Relaxed structures from a DFT study of interstitial H near the interface of ZrO2/SiO2 on Si(001)

They can include metastable forms and reference structures, such as a clean host or a free molecule. Learned potentials proposed many of the starting structures, and made any amorphous part.

A periodic cell (H9O260Si244Zr66, charge -1), relaxed in HSE06:
579
Lattice="10.8885 10.8885 0 -10.8885 10.8885 0 1.0815 -0.3679 38.1182" pbc="T T T"
O -2.562 8.104 0.246
O -8.027 13.605 0.187
O 2.862 13.604 0.185
O -2.562 18.994 0.244
Si -1.419 9.257 0.289
Si -6.85 14.729 0.305
Si 4.039 14.728 0.302
Si -1.419 20.146 0.285
Si 1.603 1.716 0.436
Si 2.011 7.041 0.388
Si 1.602 12.606 0.435
Si 2.01 17.93 0.383
Si -3.682 6.964 0.519
Si -6.778 9.38 0.455
Si 4.111 9.38 0.456
Si -3.682 17.854 0.519
Si -1.706 3.564 0.644
Si -3.377 12.675 0.597
Si 7.511 12.675 0.593
Si -1.706 14.453 0.645
Si 0.251 8.136 1.569
Si -8.056 10.933 1.648
Si 2.832 10.934 1.647
Si 0.251 19.025 1.565
Si 3.03 5.45 1.736
Si -2.403 10.895 1.739
Si 8.485 10.895 1.736
Si -5.212 13.66 1.683
Si 5.677 13.659 1.681
Si 3.03 16.339 1.732
Si -2.576 5.376 1.826
Si -5.249 8.182 1.774
Si 5.639 8.183 1.775
Si -2.576 16.265 1.826
Si 0.107 2.748 1.876
Si 0.107 13.637 1.877
Si -1.097 6.785 3.019
Si -9.358 9.523 3.021
Si 1.531 9.524 3.022
Si -6.613 12.259 3.003
Si 4.276 12.259 3.002
Si -1.097 17.674 3.017
Si 1.564 4.148 3.088
Si -6.547 6.789 3.146
Si 4.342 6.79 3.148
Si -3.851 9.562 3.072
Si 7.038 9.563 3.071
Si 1.564 15.037 3.086
Si -1.103 1.282 3.213
Si -3.962 4.098 3.181
Si -1.102 12.171 3.215
Si -3.962 14.987 3.183
Si -7.975 8.18 4.407
Si -2.48 8.155 4.394
Si 2.914 8.181 4.409
Si -5.256 10.907 4.408
Si 5.633 10.908 4.407
Si -7.958 13.62 4.401
Si 2.931 13.62 4.4
Si -2.479 19.044 4.393
Si -2.537 2.699 4.458
Si 0.216 5.478 4.462
Si -10.631 10.825 4.517
Si 0.258 10.825 4.519
Si -2.537 13.587 4.459
Si 0.217 16.367 4.46
Si -5.246 5.457 4.558
Si -5.245 16.346 4.56
Si -1.155 4.083 5.795
Si 4.252 4.073 5.828
Si -3.831 6.826 5.825
Si 1.569 6.836 5.803
Si -6.602 9.534 5.783
Si -1.15 9.488 5.82
Si 4.287 9.535 5.783
Si -3.904 12.243 5.803
Si 6.983 12.244 5.803
Si -9.282 12.251 5.809
Si 1.608 12.251 5.809
Si -1.153 14.971 5.794
Si 4.253 14.961 5.827
Si -3.83 17.715 5.825
Si 1.57 17.724 5.802
Si -1.15 20.377 5.819
Si -2.524 10.877 7.138
Si 8.364 10.878 7.137
Si 0.214 2.719 7.154
Si -2.496 5.44 7.187
Si 2.91 5.464 7.16
Si 0.208 8.149 7.19
Si -5.226 8.182 7.16
Si 5.663 8.184 7.16
Si -7.936 10.897 7.182
Si 2.953 10.899 7.183
Si -5.25 13.608 7.164
Si 0.215 13.608 7.154
Si 5.638 13.609 7.164
Si -2.494 16.329 7.186
Si 2.911 16.352 7.159
Si 0.209 19.037 7.188
Si -1.172 1.354 8.499
Si -3.889 4.074 8.522
Si 1.559 4.107 8.514
Si -6.593 6.802 8.515
Si 4.295 6.804 8.514
Si -9.316 9.521 8.521
Si -3.861 9.538 8.526
Si 1.572 9.522 8.522
Si 7.028 9.54 8.525
Si -1.171 12.242 8.498
Si -6.574 12.258 8.547
Si 4.314 12.26 8.549
Si -3.888 14.963 8.52
Si 1.561 14.995 8.514
Si -1.145 6.798 8.561
Si -1.143 17.686 8.56
Si 2.952 2.776 9.86
Si -5.241 5.438 9.887
Si 0.208 5.433 9.912
Si 5.649 5.439 9.884
Si -7.935 8.174 9.883
Si -2.523 8.168 9.905
Si 2.953 8.175 9.884
Si 8.367 8.17 9.901
Si -5.195 10.903 9.896
Si 0.169 10.862 9.853
Si 5.694 10.906 9.896
Si 11.058 10.861 9.851
Si -2.54 13.588 9.879
Si 8.348 13.588 9.881
Si 2.952 13.666 9.864
Si 0.211 16.322 9.912
Si 1.561 1.371 11.097
Si 1.559 12.262 11.1
Si -1.205 4.077 11.226
Si -3.901 6.807 11.248
Si 1.585 6.814 11.241
Si 6.988 6.81 11.242
Si -6.532 9.525 11.227
Si 4.356 9.529 11.227
Si -1.203 14.965 11.223
Si 1.587 17.702 11.243
Si 4.315 4.098 11.293
Si -1.183 9.531 11.289
Si 9.706 9.531 11.287
Si -3.862 12.239 11.312
Si 7.025 12.241 11.316
Si 4.315 14.987 11.299
Si -7.921 10.967 12.428
Si 2.967 10.971 12.43
Si 0.174 2.645 12.46
Si 0.171 13.535 12.464
Si -2.556 5.453 12.607
Si 2.966 5.51 12.63
Si 0.218 8.165 12.602
Si -2.552 16.347 12.598
Si 2.965 16.4 12.636
Si 0.22 19.056 12.602
Si -5.206 8.171 12.664
Si 5.685 8.172 12.659
Si -2.558 10.842 12.724
Si 8.331 10.841 12.723
Si -5.213 13.613 12.682
Si 5.675 13.614 12.691
Si 1.532 4.037 13.731
Si 1.528 14.928 13.735
Si -9.221 9.598 13.769
Si 1.666 9.598 13.764
Si -1.16 6.809 13.955
Si -6.612 12.199 13.954
Si -1.108 12.204 13.96
Si 4.272 12.203 13.963
Si 9.785 12.202 13.953
Si -3.881 15.009 14.047
Si -1.158 17.7 13.952
Si -6.636 6.916 14.084
Si 4.255 6.914 14.074
Si 7.006 15.005 14.066
Si -3.882 9.47 14.179
Si 7.007 9.47 14.179
Si 2.621 2.518 15.099
Si 0.044 5.171 15.09
Si 2.612 13.41 15.107
Si 0.04 16.064 15.095
Si 0.562 0.177 15.19
Si -2.166 2.954 15.22
Si -7.609 8.776 15.246
Si 3.279 8.769 15.236
Si 0.56 11.063 15.189
Si -2.175 13.854 15.216
Si -5.788 10.399 15.254
Si 5.097 10.396 15.252
Si -5.041 5.764 15.366
Si 5.852 5.761 15.351
Si -2.642 7.838 15.5
Si 8.248 7.836 15.499
O 1.561 1.391 15.616
O 1.557 12.277 15.62
O -1.049 4.073 15.68
O -1.058 14.97 15.679
O -3.825 6.761 15.794
O 7.064 6.759 15.789
H 0.83 5.793 16.176
H 0.816 16.683 16.19
O 3.035 3.324 16.443
O -2.742 13.105 16.546
O 3.007 14.225 16.452
O 0.33 10.24 16.587
O 8.182 13.072 16.553
O 0.328 21.14 16.593
O 2.5 8.643 16.701
H -5.508 10.827 16.653
H 5.377 10.817 16.654
O 2.502 19.553 16.714
O 5.126 5.402 16.76
O 5.119 16.31 16.78
O -1.967 8.092 16.98
O -1.964 18.974 16.978
Si 1.304 9.357 17.56
Si 1.3 20.262 17.572
O 6.48 14.447 17.899
Si 2.578 3.388 17.995
O -0.84 5.924 18.018
Si 7.862 13.618 18.046
Si 2.568 14.277 18.011
O -4.414 14.458 17.969
O 1.064 3.998 18.119
Si -3.031 13.622 18.055
O -0.84 16.822 18.068
Si 5.308 4.664 18.18
Si -1.087 7.511 18.231
O 0.352 8.247 18.242
O 1.064 14.901 18.169
Si 5.315 15.531 18.178
Si -1.091 18.412 18.243
O 0.349 19.148 18.247
O -1.667 3.497 18.515
O -1.666 14.383 18.516
O -8.244 12.798 18.61
O 2.631 12.79 18.608
O 3.817 4.215 18.66
Si -0.39 4.51 18.69
O -8.906 10.271 18.727
O 2.001 10.253 18.708
O 3.829 15.079 18.668
Si -0.4 15.401 18.734
O -3.416 12.394 18.997
O 7.456 12.429 19.031
O -4.953 5.535 19.372
O 5.906 5.604 19.352
Si 2.047 11.635 19.56
Si -8.817 11.652 19.58
O -1.851 7.745 19.661
O -1.868 18.685 19.66
O 0.528 12.084 19.914
O 0.565 1.238 19.966
O -4.27 10.117 20.03
O 6.632 10.126 20.027
O -0.19 4.746 20.262
Si -3.381 11.461 20.306
Si 7.52 11.467 20.317
O -0.23 15.612 20.312
O -1.799 11.112 20.492
O 9.11 11.157 20.502
Si -4.534 5.183 20.903
O -7.927 11.497 20.909
O 2.909 11.491 20.91
Si -4.534 16.122 20.872
Si -0.511 1.028 21.128
Si -0.526 11.872 21.099
O -3.096 15.451 21.114
O -3.084 4.54 21.174
Si -1.678 7.986 21.265
Si -1.692 18.905 21.267
Zr -4.908 8.831 21.371
Zr 5.964 8.837 21.355
O 5.258 15.037 21.536
O -5.617 15.083 21.507
O -4.559 6.65 21.596
O 6.352 6.7 21.575
O -0.501 8.934 21.64
O -0.502 19.838 21.65
O 7.06 12.131 21.706
O -3.844 12.169 21.67
O 3.248 5.785 21.761
O 3.264 16.669 21.777
O -0.868 2.417 21.942
Zr -1.177 4.471 21.895
O -0.884 13.266 21.902
Zr -1.25 15.325 21.927
O -6.749 8.259 21.963
O 4.124 8.255 21.958
O -3.031 8.543 22.049
O -1.559 6.583 22.125
O 7.851 8.618 22.063
O -1.603 17.496 22.104
O 2.863 3.176 22.242
Si 3.893 4.399 22.285
O 1.534 7.685 22.276
O 2.811 14.071 22.253
Si 3.875 15.269 22.309
O 1.557 18.584 22.261
O 0.15 11.148 22.386
O 11.008 11.172 22.422
Si 3.01 7.206 22.477
Si 3.03 18.096 22.482
O -5.405 10.269 22.684
O 5.405 10.28 22.66
Zr 3.054 11.944 22.84
Zr -7.708 11.958 22.839
O 0.388 4.787 23.24
Zr 0.67 9.237 23.22
O 0.331 15.714 23.234
Zr 0.714 20.145 23.195
O -8.281 9.989 23.334
Zr -3.313 6.651 23.401
Zr 7.572 6.726 23.419
O 2.574 9.968 23.353
Zr -4.094 11.755 23.607
Zr 6.558 11.78 23.601
H -2.228 10.977 23.697
O -5.993 12.811 23.691
O 4.832 12.821 23.661
O 1.598 1.829 23.789
O 1.492 12.711 23.765
O 3.853 4.623 23.936
O -4.432 5.034 23.944
O -4.451 15.991 23.913
Zr -0.456 1.561 24.047
O -2.041 4.886 24.02
Zr -0.617 12.359 23.989
O -2.514 13.282 23.974
O 3.828 15.483 23.957
O -2.073 15.93 24.036
O 3.344 7.23 24.142
O 8.408 12.906 24.096
O 3.358 18.116 24.145
O -4.994 7.634 24.155
O 5.868 7.674 24.164
Zr -6.426 9.248 24.237
Zr 4.416 9.238 24.231
Zr 1.77 14.706 24.228
Zr 1.866 3.83 24.261
Zr -0.462 6.028 24.829
O 0.568 7.835 24.791
Zr -0.464 16.994 24.812
O 0.593 18.778 24.776
O -2.162 7.449 24.869
O -0.093 10.626 24.893
O 10.656 10.652 24.857
O -2.161 18.444 24.877
O -4.714 10.207 25.045
O 6.199 10.209 24.994
Zr 5.019 5.972 25.1
Zr 7.501 14.531 25.145
Zr 5.023 16.84 25.097
O -7.222 11.208 25.189
O 3.661 11.227 25.195
Zr -3.387 14.655 25.155
O 0.061 13.935 25.336
O 0.127 3.076 25.363
O 1.354 16.394 25.542
O 1.381 5.486 25.561
O -4.216 12.607 25.613
O 6.553 12.615 25.603
Zr -6.296 13.076 25.751
Zr 4.507 13.113 25.797
O 2.743 3.002 25.978
O 2.673 13.911 25.958
Zr 2.131 7.33 26.144
O -7.173 8.775 26.146
O 3.7 8.783 26.137
O -5.32 14.933 26.056
O 5.575 14.924 26.067
Zr 2.146 18.223 26.134
O 6.726 6.275 26.433
O -4.19 6.29 26.456
O 3.751 6.059 26.647
O -2.259 9.776 26.618
O 8.596 9.819 26.636
O 3.745 16.93 26.637
O -1.105 6.012 26.707
O -1.124 16.931 26.688
Zr -2.58 7.605 26.877
Zr 8.299 7.633 26.879
Zr -0.349 10.441 26.906
Zr 10.53 10.438 26.915
Zr -4.049 10.688 26.867
Zr 6.797 10.69 26.863
O 1.478 0.795 27.033
O -2.902 3.766 27.044
O 1.294 9.139 27.032
Zr -7.835 10.491 27.026
Zr 3.028 10.487 27.043
O 1.296 20.037 27.015
O 1.482 11.699 27.076
O -2.912 14.675 27.091
O -0.945 1.481 27.178
O -0.969 12.363 27.176
Zr 0.907 13.636 27.211
Zr 0.958 2.736 27.254
O -6.135 11.794 27.439
O 4.712 11.813 27.45
O -4.355 8.853 27.709
O 6.494 8.86 27.691
Zr -4.388 4.939 28.021
Zr -4.378 15.829 28.038
O -0.904 7.951 28.137
O -0.903 18.874 28.112
O 1.875 6.867 28.195
O 1.875 17.761 28.183
O -0.487 3.942 28.331
O -3.618 12.052 28.332
O 7.257 12.061 28.298
O -0.495 14.843 28.322
O 2.265 3.77 28.45
O 2.246 14.65 28.433
Zr -2 13.407 28.55
Zr 8.898 13.403 28.538
Zr 3.364 5.484 28.637
O -5.968 14.599 28.631
O 4.908 14.587 28.614
Zr 3.349 16.36 28.627
O -2.853 6.192 28.678
O -2.854 17.11 28.683
Zr -0.923 16.796 28.849
Zr -0.919 5.895 28.869
O -5.691 6.415 28.982
O 5.201 6.434 28.989
O -8.082 9.681 29.023
O 2.81 9.679 29.03
O -0.261 10.342 29.033
O 10.632 10.355 29.024
Zr 0.836 8.534 29.134
Zr 0.846 19.431 29.121
Zr -5.282 12.791 29.34
Zr 5.597 12.791 29.341
O 0.89 1.901 29.547
Zr -5.096 8.345 29.534
Zr 5.782 8.359 29.539
O 0.855 12.796 29.569
O -3.591 14.37 29.582
O 7.299 14.364 29.564
O -5.481 10.498 29.803
O 5.403 10.515 29.8
O -7.159 12.406 30.028
O 3.718 12.411 30.03
O 0.151 6.976 30.273
Zr 2.329 13.864 30.344
O 0.144 17.876 30.252
Zr 2.352 2.976 30.357
O -1.669 12.748 30.45
O 9.236 12.75 30.432
O 2.866 5.121 30.523
O 2.846 16.009 30.511
O -3.501 8.232 30.56
O 7.386 8.252 30.552
Zr -7.273 10.367 30.672
Zr 3.607 10.377 30.68
Zr 10.888 11.389 30.75
Zr -0.015 11.382 30.754
O -1.332 15.516 30.946
O -1.329 4.629 30.951
O 0.935 20.27 31.044
O -6.434 8.499 31.081
O 4.456 8.513 31.087
O 0.936 9.375 31.055
O -5.031 13.375 31.425
O 5.855 13.38 31.419
Zr -2.963 14.136 31.574
Zr 7.924 14.141 31.561
O 1.958 0.88 31.781
O 1.952 11.76 31.782
O 1.081 3.695 31.863
O 1.078 14.583 31.871
Si -3.175 8.432 32.126
Si 7.714 8.438 32.119
O 3.54 3.413 32.222
Si -0.289 4.501 32.164
O 3.537 14.307 32.21
Si -0.294 15.391 32.161
O -3.802 4.941 32.276
Zr 0.277 7.897 32.319
O -3.803 15.831 32.279
Zr 0.277 18.789 32.31
O 2.433 7.229 32.437
O -1.71 7.887 32.392
O 2.429 18.117 32.431
O -1.71 18.779 32.381
O -3.433 9.974 32.514
O 7.46 9.98 32.513
O -1.01 10.982 32.47
O 9.884 10.988 32.46
Zr 2.535 5.199 32.636
Zr 2.529 16.087 32.629
Si -6.047 13.496 32.691
Si 4.835 13.501 32.683
O 0.359 5.837 32.785
O -3.057 12.618 32.842
O 7.838 12.623 32.825
O 0.353 16.731 32.775
O 6.535 7.606 32.949
O -7.679 9.858 32.883
O 3.209 9.86 32.892
O -4.355 7.602 32.957
Zr -6.807 7.979 33.144
Si -2.476 11.149 33.12
Si 8.419 11.155 33.111
O -6.636 12.03 33.082
O 4.247 12.034 33.073
O 4.758 5.969 33.162
Zr 4.081 7.983 33.152
Si -8.142 11.382 33.164
Si 2.742 11.383 33.166
O 4.758 16.853 33.159
O -1.069 3.607 33.305
Si -4.488 5.956 33.292
Si 6.402 5.96 33.29
O -1.076 14.499 33.304
O -5.454 14.199 34.042
O 5.43 14.2 34.036
O 0.307 8.715 34.136
O 0.303 19.604 34.129
O 1.929 0.796 34.492
O 1.925 11.688 34.494
O 2.438 5.23 34.601
O 2.433 16.119 34.595
O -3.678 5.844 34.707
O -2.616 10.963 34.745
O 8.279 10.973 34.737
O -3.682 16.74 34.708
Si -0.875 3.446 34.95
Si -0.878 14.334 34.949
O 3.424 7.635 35.014
O 3.423 18.523 35.007
O 0.643 2.887 35.319
O 0.641 13.779 35.318
O 3.5 2.526 35.545
O -1.241 4.91 35.521
O -1.618 7.46 35.46
O -2.065 13.393 35.475
O 3.499 13.416 35.543
O 8.823 13.398 35.475
O -1.247 15.797 35.522
O -1.619 18.35 35.456
Si 1.972 1.942 35.644
Si 2.453 6.472 35.63
Si -0.126 8.137 35.567
Si 1.97 12.835 35.644
Si -5.766 13.677 35.565
Si 5.122 13.678 35.56
Si 2.452 17.361 35.623
Si -0.127 19.026 35.561
Si -2.392 6.057 35.681
O -4.667 12.466 35.716
O 6.222 12.468 35.708
Si -2.394 16.948 35.681
Si -3.057 12.138 35.757
Si 7.833 12.141 35.754
O 0.951 6.994 35.941
O 0.95 17.885 35.935
O -0.082 9.212 36.817
O -5.447 14.671 36.825
O 5.441 14.67 36.821
O -0.083 20.101 36.812
O 1.892 1.232 37.102
O 2.882 5.9 37.094
O 1.89 12.125 37.102
O 2.881 16.79 37.088
O -3.025 6.001 37.179
O -3.026 16.892 37.179
O -2.732 11.678 37.265
O 8.156 11.678 37.261
H -0.14 3.626 37.437
H -5.047 9.588 37.366
H 5.841 9.587 37.367
H -0.141 14.513 37.438
O -6.78 7.884 38.099
O 4.108 7.884 38.102
